compound  symmetry  case  theory  remark  isotropic ²⁵Mg hyperfine coupling a [MHz]  axial ²⁵Mg hyperfine coupling b (A∥ = a + 2b) [MHz]
magnesium oxide  Fm$\bar{3}$m  Na incorporated on the Mg sublattice neighboring Na incorporated on the Mg sublattice, charge 0, spin 1, about D2h symmetry, nucleus: Mg with 6 O at 2.03 to 2.12 Å, 2.05 Å from the atom with the most spin, mean of 4 alike  DFT-HSE06  HSE06, which gave the structure, may spread the hole too far; the isotropic part lacks core polarization  2.60  -0.26